{"compound": "CuAl5", "space_group": "Cmcm", "method": "optB86b-vdW", "net magnetic moment [μB/atom]": 0.00}